## Sr2Rh3Ge5 [Ibam]
r2SCAN results
mass per unit volume: 7.44 g/cc
signed distance to the hull of all other phases (positive above): 47 meV per atom
cohesive energy: 4.60 eV per atom
DOS at E_F: 0.43 per eV per atom

## ThSi [Pnma, No. 62]
r2SCAN results
mass per unit volume: 8.86 g/cc
signed distance to the hull of all other phases (positive above): -29 meV per atom
cohesive energy: 6.02 eV per atom
DOS at E_F: 0.55 per eV per atom
measured: density = 8.962 g/cm³ (X-ray)

## TlLa₃N [Pm3̄m, No. 221]
r2SCAN+rVV10 results
mass per unit volume: 7.90 g/cc
cohesive energy: 4.99 eV per atom
DOS at E_F: 0.437 per eV per atom

## ThGeTe [I4/mmm]
r2SCAN+rVV10 results
mass per unit volume: 8.81 g/cc
signed distance to the hull of all other phases (positive above): 8 meV per atom
cohesive energy: 5.42 eV per atom
DOS at E_F: 0.19 per eV per atom
measured: ThGeTe (tetragonal): density = 8.97 g/cm³ (powder, X-ray density)

## Pd4InAs [Pmc21]
r2SCAN results
mass per unit volume: 10.51 g/cc
signed distance to the hull of all other phases (positive above): 71 meV per atom
cohesive energy: 4.06 eV per atom
DOS at E_F: 0.41 per eV per atom

## ErCs₃Te₃ [C2/m, No. 12]
r2SCAN results
mass per unit volume: 4.20 g/cc
signed distance to the hull of all other phases (positive above): 17 meV per atom

## Ga₂Ni₃Sc [C2/m, No. 12]
r2SCAN results
mass per unit volume: 7.47 g/cc
signed distance to the hull of all other phases (positive above): 24 meV per atom
cohesive energy: 4.48 eV per atom
DOS at E_F: 0.46 per eV per atom

## CrSeCl [Pmmn]
r2SCAN+rVV10 results
mass per unit volume: 4.31 g/cc
signed distance to the hull of all other phases (positive above): 21 meV per atom
cohesive energy: 3.75 eV per atom

## PdCuRbSe₅ [P2₁/m, No. 11]
r2SCAN results
mass per unit volume: 5.21 g/cc
signed distance to the hull of all other phases (positive above): -15 meV per atom
cohesive energy: 3.18 eV per atom

## wurtzite-derived ZnSiN₂
r2SCAN results
mass per unit volume: 4.91 g/cc
signed distance to the hull of all other phases (positive above): -206 meV per atom
cohesive energy: 4.90 eV per atom

## Lu₁₂Y₁₁AgO₄₈ [Cm, No. 8]
r2SCAN results
mass per unit volume: 7.30 g/cc
signed distance to the hull of all other phases (positive above): 41 meV per atom
cohesive energy: 6.34 eV per atom

## Au₂PdLiO₄ [P2/m, No. 10], NSP calculation
r2SCAN results
mass per unit volume: 9.91 g/cc
cohesive energy: 3.61 eV per atom
DOS at E_F: 0.198 per eV per atom

## Sc2BiO [P4/nmm]
r2SCAN+rVV10 results
mass per unit volume: 7.05 g/cc
signed distance to the hull of all other phases (positive above): 41 meV per atom
cohesive energy: 5.51 eV per atom
DOS at E_F: 0.45 per eV per atom

## KGdCO₃F₂ [Fddd, No. 70]
r2SCAN results
mass per unit volume: 4.59 g/cc
signed distance to the hull of all other phases (positive above): -7 meV per atom
cohesive energy: 5.78 eV per atom

## plattnerite (PbO₂), NSP calculation
r2SCAN results
mass per unit volume: 9.39 g/cc
cohesive energy: 3.80 eV per atom
DOS at E_F: 0.043 per eV per atom
measured: PbO2 (P42/mnm): density = 9.37 g/cm³ (298 K); PbO2 (tetragonal, P42/mnm): cohesive energy = 3.3235 eV per atom (0 K)

## beta-ZnC₂O₄
r2SCAN+rVV10 results
mass per unit volume: 3.62 g/cc
signed distance to the hull of all other phases (positive above): 85 meV per atom
cohesive energy: 5.44 eV per atom

## Y4SnN3 [P63/mmc]
r2SCAN+rVV10 results
mass per unit volume: 6.13 g/cc
signed distance to the hull of all other phases (positive above): 34 meV per atom
cohesive energy: 6.12 eV per atom
DOS at E_F: 0.16 per eV per atom

## Sr2Sb2S5 [Pca21]
r2SCAN+rVV10 results
mass per unit volume: 3.99 g/cc
signed distance to the hull of all other phases (positive above): 94 meV per atom
cohesive energy: 3.98 eV per atom

## Pd₅Li₂Si [Pbam, No. 55]
r2SCAN results
mass per unit volume: 8.83 g/cc
signed distance to the hull of all other phases (positive above): -52 meV per atom
cohesive energy: 4.12 eV per atom
DOS at E_F: 0.30 per eV per atom

## NiPo [P6₃/mmc, No. 194]
r2SCAN results
mass per unit volume: 11.01 g/cc
cohesive energy: 3.35 eV per atom
DOS at E_F: 0.61 per eV per atom

## Zn₂PtPd₆ [P4₂/mnm, No. 136]
r2SCAN results
mass per unit volume: 12.17 g/cc
signed distance to the hull of all other phases (positive above): 18 meV per atom
cohesive energy: 4.01 eV per atom
DOS at E_F: 0.88 per eV per atom

## Fe₂GdSiC [Cmcm, No. 63]
r2SCAN results
mass per unit volume: 7.45 g/cc
signed distance to the hull of all other phases (positive above): -4 meV per atom
cohesive energy: 5.53 eV per atom
DOS at E_F: 0.35 per eV per atom

## Sn₄Ga₂Mn₆Hf [P6/mmm, No. 191]
r2SCAN results
mass per unit volume: 8.05 g/cc
signed distance to the hull of all other phases (positive above): 20 meV per atom
cohesive energy: 3.57 eV per atom
DOS at E_F: 0.49 per eV per atom

## Mg2HgCdSe4 [P-4m2]
r2SCAN+rVV10 results
mass per unit volume: 5.14 g/cc
signed distance to the hull of all other phases (positive above): 22 meV per atom
cohesive energy: 3.02 eV per atom

## In₇Ag₁₆SbB₈S₃₂ [P1, No. 1], NSP calculation
HSE06 results
mass per unit volume: 4.80 g/cc

## GaCoLa₂O₆ [Pmma, No. 51]
r2SCAN+rVV10 results
mass per unit volume: 7.42 g/cc
signed distance to the hull of all other phases (positive above): -7 meV per atom
cohesive energy: 6.20 eV per atom

## InHg₂CuSe₄ [Pmn2₁, No. 31]
r2SCAN results
mass per unit volume: 6.90 g/cc
signed distance to the hull of all other phases (positive above): 6 meV per atom
cohesive energy: 2.57 eV per atom

## Zr₁₆Bi₁₅YO₅₆ [R3̄m, No. 166]
r2SCAN results
mass per unit volume: 7.41 g/cc
signed distance to the hull of all other phases (positive above): 65 meV per atom
cohesive energy: 5.91 eV per atom

## Sc3AlO6 [R3]
r2SCAN results
mass per unit volume: 3.97 g/cc
signed distance to the hull of all other phases (positive above): 69 meV per atom
cohesive energy: 6.92 eV per atom

## GaPd₃ [I4/mmm, No. 139]
r2SCAN results
mass per unit volume: 11.02 g/cc
signed distance to the hull of all other phases (positive above): 38 meV per atom
cohesive energy: 4.25 eV per atom
DOS at E_F: 0.36 per eV per atom

## PtIn8(PF6)7F6 [P1]
r2SCAN results
mass per unit volume: 3.87 g/cc
signed distance to the hull of all other phases (positive above): 183 meV per atom
cohesive energy: 3.93 eV per atom

## V5As3 [Pnma]
r2SCAN+rVV10 results
mass per unit volume: 6.68 g/cc
signed distance to the hull of all other phases (positive above): 47 meV per atom
cohesive energy: 4.80 eV per atom
DOS at E_F: 0.28 per eV per atom